Calculated properties

Task: estimate the r²SCAN on r²SCAN+rVV10 geometries result for a Mo atom (in F6Mo; bonded to 6 F, and to O of the surface) of reacted MoF6 (turned into F6MoO (with O from the slab, on Zn)) on hydroxylated wurtzite ZnO(10-10), with 3.0 terminal OH, 3.0 bridging OH and 3.0 H2O per nm² (coverage 0.75 per nm²) (remark: other products may be lower; less sure, as electrons probably drifted into a level that the hole pulls down).
Answer: final-state partial charge on Mo from Bader analysis, including the charge of the core hole 2.71 e and ΔN$_{Bader}$ of the adsorbate (core-hole state minus ground state, overestimates charge transfer) 0.70

Task: estimate the PBEsol on r²SCAN geometries result for interstitial V in Ti2AlN [P63/mmc] (remark: not checked against measurements).
Answer: E$_{sol}$(V) vs. bulk V 3.32 eV

Task: estimate the DD-RSH-CAM result for substitutional iron on the aluminum site (FeAl) in Al$_{7}$BN$_{8}$ [Cm] (ordered-alloy cell, site 4b, N coordination number 4, mean interatomic distance to these N atoms 1.90 Å) (remark: a charge may not be stable; this method missed its lab check).
Answer: maximum stable charge state, q$_{max}$ 3 e

Task: estimate the harmonic transition-state theory on r²SCAN+rVV10//rev-vdW-DF2 result for bond scission in Ta(CH$_{3}$O)$_{4}$(NH$_{2}$)* to give Ta(CH$_{3}$O)$_{3}$(NH$_{2}$)* and CH$_{3}$O* on the N-terminated ε-TaN(10-11) slab (remark: the same calculation in rev-vdW-DF2 missed its lab check on barriers).
Answer: log10 k$_{b}$ (s⁻¹ per site, unit coverages) at 300 °C -0.2

Task: estimate the r2SCAN result for a vacancy on the gallium sublattice adjacent to substitutional aluminum on the zinc site (VGa–AlZn) in indium gallium zinc oxide InGaZnO$_{4}$ [P2/m] (cation-ordered cell, M = 1 μB at charge +1, M = 0 μB at charge 0) (remark: one charge is never the lowest (negative U); the spin is unsure).
Answer: mass-weighted displacement ΔQ between charge states +1 and 0 5.03 amu^½ Å and ΔR$_{max}$ between charge states +1 and 0 0.44 Å

Q: What does rev-vdW-DF2 on r²SCAN+rVV10 geometries give for one H2O molecule in GeS$_{2}$ with an amorphous structure (at one cell's bottleneck, in a ring of 9 Ge and 9 S atoms, centred 2.72 Å from the nearest atom of the undisturbed glass, closest contact H to S 2.31 Å) (remark: not checked against measurements; a learned potential made the glass; a lower path may be missing)?
A: The permeation barrier (highest point on the lowest-barrier path through the glass, relative to the free gas) is -0.13 eV and the energy barrier for diffusion along the easiest path through the glass (highest point minus lowest-energy site) is 0.34 eV.

Task: estimate the r²SCAN molecular dynamics result for the recoil ejection of O from the surface of unterminated amorphous Al$_{2}$O$_{3}$ (O atom 0.71 Å below the topmost atom, with 3 O-Al bonds to the surface, 12.44 eV recoil along the outward surface normal, 1.11 nm² cell, 0 K, single trajectory) (remark: a learned potential made the glass).
Answer: ΔE$_{pot}$(t = 4.48 fs) 1.37 eV, ΔE$_{pot}$(t = 9.44 fs) 4.12 eV, ΔE$_{pot}$(t = 14.34 fs) 6.17 eV, ΔE$_{pot}$(t = 21.62 fs) 7.67 eV, ΔE$_{pot}$(t = 30.29 fs) 8.41 eV and ΔE$_{pot}$(t = 40.03 fs) 9.19 eV

Task: estimate the rev-vdW-DF2 result for the band of the symmetric Si-C stretch of CH3 bonded to Si (one mode per cell) at the reacting site after the step O-H* + SiMe3(NEt2) → O-SiMe2(NEt2)* + CH4 on hydroxylated α-cristobalite SiO$_{2}$(101) (single silanols, 4.9 OH/nm²) (cell area 1.6 nm²) (remark: not checked against measurements; the product may have lower forms; less sure, as it couples to atoms that were held).
Answer: surface-normal component of the infrared intensity per cell 0.6 km/mol

Task: estimate the HSE06 on r²SCAN geometries result for a Zn atom (bonded to 4 O at 1.87 to 2.19 Å) in amorphous In-Zn oxide (In:Zn = 1:1) (defect-free, quenched sample 6) (remark: such values missed their lab check; a learned potential made the glass).
Answer: ⁶⁷Zn NMR quadrupolar coupling parameter C_Q 28.5 MHz

Task: estimate the ωB97M-V/SMD//B3LYP-D4 result for the first transition state in the aqueous oxidation of the Si-Si bond of Si(OH)2-Si on an edge of a ten-atom cage cut from silicon and capped with H, as on a (100) face (a cluster model of silicon) by H2O2 with F⁻ (3 further explicit waters, etchant at 1 mol/L, its parts already together, multistep oxidation; at this point: Si-F forms).
Answer: WBI(Si–Si_leaving) 0.85, charge of the central Si in Knizia's intrinsic atomic orbital scheme 1.19 e, intrinsic atomic orbital (IAO) charge of the departing silicon -0.07 e and Wiberg bond order of the Si–F bond being formed 0.18

Q: What does HSE06 on r²SCAN geometries give for an O atom (bonded to 1 In and 2 Zn; 3.32 Å from the defect) at interstitial H (charge +1; as a hydroxyl; nearest metals Ga at 2.7 Å, Ga at 2.7 Å, In at 2.8 Å, In at 2.8 Å and In at 3.0 Å) in amorphous In-Ga-Zn-O (In:Ga:Zn = 4:1:1) (remark: such values missed their lab check; a learned potential made the glass)?
A: The nuclear quadrupole coupling constant C_Q of ¹⁷O is 5.75 MHz.

Task: estimate the RPBE//r²SCAN+rVV10 result for the etch step F2(g) → F (on the site's neighbour Si) + F (on the site's own Si), with the surface's Si-Si parted (the first reaction of F2 near the Si-Si back bond of (*Si)(*SiF)2SiF) on F-Si(110) surface with each top Si atom singly terminated (1.25 nm² surface cell) (remark: r2SCAN+rVV10 missed its lab check on barriers; another bond may react more easily).
Answer: reaction barrier measured from the adsorbed initial state 0.19 eV, E$_{TS}$ (relative to separated reactants) 0.31 eV, E$_{a}$ (reverse) 5.87 eV and overall energy barrier (largest rise from any state to a later one) 0.31 eV

Task: estimate the rev-vdW-DF2 result for the surface reaction CH$_{3}$CH(CH$_{3}$)OH(ads) → CH$_{3}$C(CH$_{3}$)OH(ads) + H(ads) on Mo(110) precovered with 2.3 ethylcyclopentadienyl groups per nm² (surface cell area 1.75 nm²) (remark: this method missed its lab check on clean surfaces' barriers; the clean surface's cell may differ in width).
Answer: difference in gas-referenced transition-state energy between the covered and clean surfaces (covered − clean) 0.79 eV

Task: estimate the result of a mean-field microkinetic model on r²SCAN+rVV10//rev-vdW-DF2 (worse than guessing on published processes) for thermal ALD of ScSi on Sc/Si-terminated ScSi(010) (axes c < a < b) from Sc(acac)3, then SiH2I2 (doses: 10 Pa for 2 s then 100 Pa for 10 s, with 5 s purges, acac: acetylacetonate) (remark: this model missed its lab check; the model has no silicide that is richer in Si; the precursor already loosens a ligand as it lands; the model has no sink for the precursor's carbon, so any that stays limits growth; some by-products' volatility is assumed; saturation is unsure, as dense layers rebuild the surface; no growth of ScSi, with solid SiC favoured; that may be false, as this functional puts deposition too far uphill).
Answer: net Sc GPC at 100 °C 0.00 atoms/nm², net Sc GPC at 200 °C 0.00 atoms/nm², net Sc GPC at 300 °C 0.00 atoms/nm² and net Sc GPC at 400 °C 0.00 atoms/nm²

Q: What does r2SCAN give for an O atom (bonded to 3 Ga; 3.92 Å from the defect) at an O vacancy (charge +2; the missing O was bonded to 3 Ga; nearest metals Ga at 1.6 Å, Ga at 2.2 Å, Ga at 2.6 Å, Ga at 3.3 Å and Ga at 3.4 Å) in a-GaZnO (Ga:Zn = 5:1) (remark: not checked against measurements; a learned potential made the glass; includes a lasting rearrangement of the glass; without the cell's charged background, about 0.2 eV higher per unit of positive charge; with the core hole its sign may differ)?
A: The initial-state O 1s binding energy relative to the average for oxygen in the defect-free film is -0.14 eV and the change in the atom's initial-state O 1s binding energy on introducing the defect is -0.42 eV.

Q: What does RPBE//rev-vdW-DF2 give for the reaction Ir(hfac)* → Ir(CF3C(O)CC(CF3)O)* + H* on Ir(100) (hfac: hexafluoroacetylacetonate) (remark: this method puts whole depositions too far uphill)?
A: The reaction energy relative to isolated adsorbed species, without coadsorbate interactions is -0.43 eV.

Q: What does rev-vdW-DF2 give for CH3CH(CH3)O adsorbed on Pt(111) (remark: this method missed its lab check)?
A: The formation energy taking CH$_{4}$(g), H$_{2}$O(g) and H$_{2}$(g) as reference states is 2.23 eV.

Task: estimate the harmonic transition-state theory on r²SCAN+rVV10//rev-vdW-DF2 result for the reaction Si3H8* → SiH3SiH2SiH2* + H* on Si-terminated PtSi(011) (axes b < a < c) precovered with 3.8 CH2CHCH2 per nm² (surface cell area 1.58 nm²) (remark: the same calculation in rev-vdW-DF2 missed its lab check on clean surfaces' barriers; the saddle has no imaginary mode on a rigid slab).
Answer: lg(k$_{fwd}$/s⁻¹) at 200 °C 3.8, lg(k$_{fwd}$/s⁻¹) at 300 °C 5.0, lg(k$_{fwd}$/s⁻¹) at 400 °C 5.9, log10 k$_{b}$ (s⁻¹ per site, unit coverages) at 300 °C 1.3 and log10 of the unblocked reaction probability per gas-surface encounter at 300 °C (no blocking by the layer) -7.7

Task: estimate the ωB97X-D3(BJ) result for the protolytic ligand substitution of PtF$_{6}$(g) with HN(CH$_{3}$)$_{2}$(g) that produces Pt(N(CH$_{3}$)$_{2}$)F$_{5}$(g) and releases HF(g).
Answer: entropy of activation at 298 K and 1 bar relative to the separated reactants on the triplet path -125.4 J/(mol K) and zero-point component of ΔH‡ for the S = 1 pathway vs. separated reactants -8.3 kJ/mol

Q: What does HSE06 give for a substitutional fluorine impurity (F_O) in amorphous In-Ga-Zn-O of composition In:Ga:Zn = 1:1:2 (where the removed O had bonds to In (2.04 and 2.17 Å) and Zn (2.07 and 2.10 Å)) (remark: a learned potential made the glass; not checked against measurements; one site in one model; one of its charges may have a lower form)?
A: The (+1/−1) level's depth below the conduction band minimum is -0.34 eV.

Q: What does LDA give for aluminum- and titanium-doped Pca2_1 Hf$_{0.5}$Zr$_{0.5}$O$_{2}$ with the two dopants on 6.25% and 3.12% of the cation sites respectively and 1.56% of the O sites vacant for charge compensation (zero external stress, single Zr$_{15}$Hf$_{14}$Al$_{2}$TiO$_{63}$ SQS cell, concerted ferroelectric switching by O migration across the cation layers via Pbcm) (remark: the same calculation in r2SCAN+rVV10 missed its lab check; real films switch at far lower fields)?
A: The intrinsic switching field from the maximum slope of the energy path, forward is 17.1 MV/cm and the intrinsic coercive field for backward switching, from the steepest slope of the energy path is 15.6 MV/cm.

Q: What does HSE06 give for substitutional yttrium on the germanium site (YGe) in tetragonal GeO$_{2}$ (charge 0, spin 1/2, about Cs symmetry, nucleus: O with 3 Ge at 1.87 to 1.92 Å, 2.52 Å from the atom with the most spin, mean of 2 alike)?
A: The p contribution to the site's PAW-sphere spin magnetisation is 0.033 electrons.

Q: What does binary-encounter-Bethe (BEB) theory on G0W0 levels//ωB97X-D3(BJ) give for gaseous BMe3 (name: trimethylborane) (remark: not checked against measurements)?
A: The total electron-impact ionization cross section Q$_{ion}$(12 eV) is 0.160 Å², the total electron-impact ionization cross section Q$_{ion}$(15 eV) is 1.15 Å², the total electron-impact ionization cross section Q$_{ion}$(20 eV) is 4.06 Å², the total electron-impact ionization cross section Q$_{ion}$(30 eV) is 8.11 Å², the total electron-impact ionization cross section Q$_{ion}$(50 eV) is 11.2 Å² and the total electron-impact ionization cross section Q$_{ion}$(70 eV) is 11.8 Å².

Task: estimate the r²SCAN+rVV10 result for polar orthorhombic (Pca21) ZrO2 with Ba on 6.25% of the cation sites and compensating vacancies on 3.12% of the O sites ((111) film at -2% biaxial strain, one quasi-random Zr30Ba2O62 cell, lowest unconstrained path found for polarization reversal in 32 formula units) (remark: not checked against measurements; the path passes a structure below both polar states).
Answer: ferroelectric switching barrier 19.1 meV per formula unit